First-principles data

Q: What does rev-vdW-DF2 give for monoclinic Te$_2$I [C2/m, No. 12]?
A: The bulk modulus is 19 GPa.

Task: estimate the DFT (r2SCAN) result for TaZrW2C4 [P2/m].
Answer: bulk modulus 332 GPa

Q: What does DFT-PBEsol give for Hf5Sb4 [P63/mcm]?
A: The bulk modulus is 122 GPa.

Task: estimate the PET-OMat-S (machine-learned potential) result for tetragonal Hf$_4$V$_5$ [I4/mmm, No. 139].
Answer: bulk modulus 112 GPa

Task: estimate the DFT (r2SCAN) result for hexagonal CsCuSe [P6$_3$/mmc, No. 194].
Answer: bulk modulus 38 GPa

Q: What does PET-OMat-S (machine-learned potential) give for rhombohedral Ti$_3$MoB$_4$ [R-3m, No. 166]?
A: The bulk modulus is 191 GPa.

Q: What does MACE-MPA-0 (machine-learned potential) give for LuAg2O4 [I41/a]?
A: The bulk modulus is 152 GPa.

Task: estimate the PET-OMat-S (machine-learned potential) result for ScTiCu [Cmmm].
Answer: bulk modulus 88 GPa

Q: What does DFT (r2SCAN) give for VIrGe [P-42m]?
A: The bulk modulus is 195 GPa.

Q: What does DFT (r2SCAN) give for trigonal NaCaLaBr$_6$ [P3, No. 143]?
A: The bulk modulus is 35 GPa.

Task: estimate the DFT-PBEsol result for tetragonal NaInGeS$_4$ [I-4, No. 82].
Answer: bulk modulus 22 GPa

Q: What does DFT (r2SCAN) give for cubic Sr$_2$CuSb [Fm-3m, No. 225]?
A: The bulk modulus is 37 GPa.

Q: What does DFT-PBEsol give for tetragonal MoCo$_5$Si$_4$ [P4/mmm, No. 123]?
A: The bulk modulus is 250 GPa.

Task: estimate the PET-OMat-S (machine-learned potential) result for monoclinic Sr$_2$YScPd$_4$Zn$_4$ [C2/m, No. 12].
Answer: bulk modulus 57 GPa

Task: estimate the DFT-PBEsol result for monoclinic PtGe$_3$SSe$_3$ [Cm, No. 8].
Answer: bulk modulus 31 GPa

Q: What does PET-OMAD-S (machine-learned potential) give for orthorhombic LaAgZn$_2$Si [Imm2, No. 44]?
A: The bulk modulus is 85 GPa.